Calculated properties

At the LAK ΔSCF on r2SCAN geometries level, a Ga atom (neighbours O at 1.80, 1.83 and 1.85 Å; H at 1.69 Å; nearest metal Ga at 3.11 Å; 1.69 Å from the defect) at an O vacancy holding one H (charge +1; as H on metal; the missing O was bonded to 2 In and 2 Ga; nearest metals Ga at 2.0 Å, In at 2.1 Å, Ga at 2.3 Å, In at 2.7 Å and Ga at 3.3 Å) in amorphous oxide of In and Ga in the atomic ratio 3:1 (remark: not checked against measurements; a learned potential made the glass; without the cell's charged background, about 0.2 eV higher per unit of positive charge) shows a ΔBE(Ga 2p) relative to the Ga mean in the defect-free film of -0.13 eV.

At the PBEsol ΔSCF on r2SCAN geometries level, the nitrogen-tin pair (N_O–Sn_Ga) in InGaZnO4 (P2/m) (Ga and Zn ordered in rows, charge 0, on the O site with 2 Ga at 1.88 to 2.15 Å and 2 Zn at 1.97 Å, atom: Ga with 1 N at 1.88 Å and 3 O at 1.90 to 1.91 Å, 1.9 Å from the defect) (remark: such values missed their lab check, which had only other elements) shows a Ga 2p binding energy shift with respect to the pristine bulk of -0.25 eV.